Simulation summary

r2SCAN meta-GGA gives PbGeO2 (P4/nmm) an electron band mass of 0.34 m₀.